Calculations on hexagonal TbHS (P-6m2) with DFT-r2SCAN yield a m_e* in the ab plane of 0.25 m_e and a m_e* along c of 0.52 m_e. Calculations on Fr2Cd2S3 (C2/m) with r²SCAN+rVV10 yield a conduction-band effective mass at 11° from the a axis of 0.22 m_e, an electron effective mass along the b axis of 0.23 m_e and a m_e* (11° from c*) of 0.31 m_e. Calculations on triclinic C11H7ClFN3O (P-1) with r²SCAN+rVV10 yield a m_e* at 6° from b of 4.7 m_e and an effective mass of conduction electrons along a direction inclined 6° to the reciprocal lattice vector a* of 13 m_e. With DFT-r2SCAN, we obtain for rhombohedral PuAcLi2O6 (R-3) a m_e* in the ab plane of 12 m_e and a m_e* along c of 29 m_e. With r²SCAN+rVV10, we obtain for triclinic C13H11BrO2S (P-1) a m_e* at 4° from b of 1.8 m_e and an electron effective mass along a direction 7° from [10−1] of 12 m_e. Calculations on monoclinic NbSrTlS4 (P2_1/m) with r²SCAN+rVV10 yield an electron effective mass along the b axis of 0.66 m_e, an electron effective mass along a direction 18° from [10−1] of 1.1 m_e and an electron effective mass along a direction 6° from [101] of 4.1 m_e. With r²SCAN+rVV10, we obtain for trigonal ZrTlNaCl6 (P-31c) a m_e* in the ab plane of 2.0 m_e and a m_e* along c of 1.5 m_e. With r²SCAN+rVV10, we obtain for rhombohedral Ba3As2 (R-3c) a m_e* in the ab plane of 0.33 m_e and a m_e* along c of 0.21 m_e. Calculations on monoclinic DyCeTl2Se4 (P2/m) with r²SCAN+rVV10 yield an electron effective mass along the b axis of 5.6 m_e, an electron effective mass along a direction 17° from [10−1] of 8.4 m_e and an electron effective mass along a direction 12° from [101] of 18 m_e. Calculations on rhombohedral NpCa3O6 (R-3) with DFT-r2SCAN yield a m_e* in the ab plane of 48 m_e. Calculations on monoclinic C12H10O2 (P2_1/c) with r²SCAN+rVV10 yield an effective mass of conduction electrons along a direction inclined 18° to the reciprocal lattice vector a* of 1.1 m_e, an electron effective mass along the b axis of 4.1 m_e and a m_e* at 18° from c of 25 m_e. Calculations on α-P4S3I2 with r²SCAN+rVV10 yield an electron effective mass along a direction 34° from [1−10] of 2.4 m_e, an electron effective mass along a direction 27° from [110] of 5.6 m_e and an electron effective mass along a direction 18° from [01−1] of 9.1 m_e. With DFT-r2SCAN, we obtain for monoclinic OsInLi4O6 (C2) an electron effective mass along the b axis of 3.5 m_e, a m_e* at 16° from c of 5.9 m_e and an effective mass of conduction electrons along a direction inclined 16° to the reciprocal lattice vector a* of 12 m_e. Calculations on hexagonal NdB3F12 (P6_3/m) with DFT-r2SCAN yield a m_e* in the ab plane of 7.3 m_e and a m_e* along c of 2.4 m_e. Calculations on orthorhombic Cd2RbF5 (Immm) with DFT-r2SCAN yield an electron effective mass along the b axis of 0.47 m_e, an effective mass of electrons along the crystallographic a axis of 0.48 m_e and a m_e* along c of 0.49 m_e. With DFT-r2SCAN, we obtain for monoclinic VNpKO6 (C2) an effective mass of electrons along the crystallographic a axis of 3.8 m_e and an electron effective mass along the b axis of 4.2 m_e.